HSE06 at r2SCAN's lattice gives N on O's site next to Sr on Hf's site in HfO2 [Pca21] (charge +2, at a 3-fold site of O, C1 symmetry) a mean distance from N to 2 O neighbours (for the defect's N) of 1.337 Å.

HSE06 at r2SCAN's lattice gives a N–Al defect pair (N_O–Al_Zr) in ordered Hf0.5Zr0.5O2 [Pc, no. 7] (polar ortho. phase, Hf and Zr (001) planes stacked alternately, O site of coordination number 3, net charge +3, C1 defect symmetry) a mean distance from N to 2 O neighbours (for the defect's N) of 1.332 Å and a mean distance from Al to 3 O neighbours (for the defect's Al) of 1.826 Å.

PBEsol at r2SCAN's lattice predicts that a N–Mg defect pair (N_O–Mg_Zr) in monoclinic zirconium dioxide (C1-symmetric defect at the 3-fold O site, q = +3) has a mean distance from N to 2 O neighbours (for the defect's N) of 1.274 Å.

RPBE at r2SCAN's lattice gives a N–Al defect pair (N_O–Al_Y) in cubic yttria (charge state +4, C1 symmetry) a mean distance from N to 2 O neighbours (for the defect's N) of 1.366 Å and a mean distance from Al to 3 O neighbours (for the defect's Al) of 1.759 Å.